BEEF-vdW run on HgSn3SbAs [P21/m], (100) surface, 8.7 Å film (remark: doubtful: it includes the strain energy of another functional's geometry) finished: specific surface energy = 0.2 J m⁻²
PBEsol run on orthorhombic TiVO₄ [Pmma, orthorhombic], (1 0 0)-oriented surface, 5.7 Å thick film finished: specific surface energy = 0.6 J m⁻²
BEEF-vdW run on orthorhombic LaRhIn₂ [Cmcm, orthorhombic], (0 0 1)-oriented surface, 15.8 Å thick film (remark: doubtful: it includes the strain energy of another functional's geometry) finished: specific surface energy = 1.0 J m⁻²
PET-OMat-S (machine-learned potential) run on rhombohedral Au₄Zn [R-3m, rhombohedral], (10-11)-oriented surface, 7.5 Å thick film finished: specific surface energy = 0.7 J m⁻²
SOGGA run on CrB-type manganese monoboride, (1 0 0)-oriented surface, 4.4 Å thick film (remark: doubtful: it includes the strain energy of another functional's geometry) finished: specific surface energy = 4.2 J m⁻²
PET-MAD-S 1.6 (machine-learned potential) run on tetragonal Sr₄Zn [I4/m, tetragonal], (0 0 1)-oriented surface, 8.0 Å thick film finished: specific surface energy = 0.5 J m⁻²
r2SCAN run on monoclinic Bi₃SbSe₆ [P2₁/m, monoclinic], (0 1 0)-oriented surface, 8.2 Å thick film (remark: doubtful: it includes the strain energy of another functional's geometry) finished: specific surface energy = 0.2 J m⁻²
r²SCAN+SOC run on monoclinic Ba₂TaN₃ [C2/c, monoclinic], (0 0 1)-oriented surface, 13.2 Å thick film (remark: doubtful: it includes the strain energy of another functional's geometry) finished: specific surface energy = 0.7 J m⁻²
r2SCAN run on hexagonal Zr₃O [P6₃22, hexagonal], (11-20)-oriented surface, 11.2 Å thick film finished: specific surface energy = 2.3 J m⁻²
PBEsol run on La3Ni2Si3 [Cmcm], (110) surface, 7.6 Å film finished: specific surface energy = 1.4 J m⁻²
HSE06 run on HfB [Cmcm], (001) surface, 11.2 Å film (remark: doubtful: it includes the strain energy of another functional's geometry) finished: specific surface energy = 2.9 J m⁻²
PBEsol run on monoclinic potassium hexafluoroarsenate [C2/m, monoclinic], (0 0 1)-oriented surface, 16.8 Å thick film finished: specific surface energy = 0.0 J m⁻²
r²SCAN+D3(BJ) run on ZrPtSi [P-62m], (10-10) surface, 15.1 Å film (remark: doubtful: it includes the strain energy of another functional's geometry) finished: specific surface energy = 2.6 J m⁻²
PET-OMat-S (machine-learned potential) run on monoclinic Ga₄AlP₃Sb₂ [Cm, monoclinic], (0 1 0)-oriented surface, 6.1 Å thick film finished: specific surface energy = 0.6 J m⁻²
PBEsol run on rhombohedral Rh₂Ni₃ [R-3m, rhombohedral], (0001)-oriented surface, 10.3 Å thick film finished: specific surface energy = 2.4 J m⁻²
PBEsol run on trigonal Na₂ThF₆ [P-31m, trigonal], (11-20)-oriented surface, 5.6 Å thick film finished: specific surface energy = 0.3 J m⁻²
LDA run on tetragonal LaGaAl₃ [I4mm, tetragonal], (1 0 0)-oriented surface, 8.5 Å thick film (remark: doubtful: it includes the strain energy of another functional's geometry) finished: specific surface energy = 1.1 J m⁻²
LDA run on tetragonal aluminum antimonide [P4₂/mnm, tetragonal], (1 0 0)-oriented surface, 11.2 Å thick film (remark: doubtful: it includes the strain energy of another functional's geometry) finished: specific surface energy = 0.4 J m⁻²
r²SCAN+D3(BJ)-ATM run on monoclinic La₃Pt₂Ge₄ [C2/m, monoclinic], (0 1 0)-oriented surface, 8.7 Å thick film (remark: doubtful: it includes the strain energy of another functional's geometry) finished: specific surface energy = 1.4 J m⁻²
optB88-vdW run on tetragonal In₂Ga₃P₅ [I-4m2, tetragonal], (1 0 0)-oriented surface, 5.9 Å thick film (remark: doubtful: it includes the strain energy of another functional's geometry) finished: specific surface energy = 0.9 J m⁻²
r2SCAN run on orthorhombic lanthanum cobalt oxide [Pnma, orthorhombic], (1 0 0)-oriented surface, 8.0 Å thick film finished: specific surface energy = 1.3 J m⁻²
r2SCAN run on orthorhombic Mg₂Rh₃Si [Cmmm, orthorhombic], (0 1 0)-oriented surface, 6.3 Å thick film finished: specific surface energy = 1.9 J m⁻²
PET-OMAD-S (machine-learned potential) run on orthorhombic ZrTaN₃ [Pnma, orthorhombic], (1 0 0)-oriented surface, 11.4 Å thick film finished: specific surface energy = 1.3 J m⁻²
PBEsol run on monoclinic PdAu₂Sn₂Sb₂ [C2/m, monoclinic], (1 1 0)-oriented surface, 11.9 Å thick film finished: specific surface energy = 0.7 J m⁻²